Within rev-vdW-DF2, the loss of one F atom from adsorbed MoO$_2$F$_2$ to the Mo(110) surface, leaving MoO$_2$F* and F*, at a boron precoverage of 23.2 atoms per nm² (slab cell with a surface area of 1.12 nm²) is found to have a Mo-F distance in the transition state (breaking bond) of 1.95 Å, a magnitude of the transition state's imaginary frequency (rigid slab) of 81 cm-1, a net Bader charge on the adsorbate in the transition state of -0.15 e and a zero-point correction to the forward barrier of -0.01 eV.

As incorporated on the Zn sublattice in ZnO (1E20 defects/cc, defect charge +3, free-carrier scattering off) was studied in r²SCAN + T-matrix and Boltzmann transport (remark: this method missed its lab check on dopants that give free carriers; the defect's scattering is probably a little low), where its mean phonon-defect scattering rate (1.5 THz) equals 4.7 ns⁻¹, its mean phonon-defect scattering rate (2 THz) equals 27 ns⁻¹, its mean phonon-defect scattering rate (3 THz) equals 120 ns⁻¹ and its mean phonon-defect scattering rate (4 THz) equals 100 ns⁻¹.

Within ωB97M-V/SMD//B3LYP-D4, the first intermediate in the aqueous cleavage of the B-O bond of B(OH)2-OB(OH)2 (a cluster model of B2O3) by water (3 further explicit waters, in pure water, associative path; at this point: adduct) is found to have a B-O Wiberg bond order (bond to the leaving group) of 0.73, an intrinsic atomic orbital charge on the central B of 0.91 e and an intrinsic atomic orbital charge on the leaving O of -0.74 e.

An In atom (bonded to 6 O at 2.04 to 2.29 Å) in amorphous In-Ga-O with In:Ga = 3:1 (no defects, quench #1) was studied in LAK on r²SCAN geometries (remark: such values missed their lab check, which had only other elements; a learned potential made the glass), where its quadrupole coupling C_Q of ¹¹⁵In equals -208 MHz.